GW (G0W0@r²SCAN) predicts that Mg3Nb6O11 (#164) ((10-10) in-plane biaxial strain of +1.5%, no out-of-plane cell relaxation) has a calculated band gap of 1.15 eV.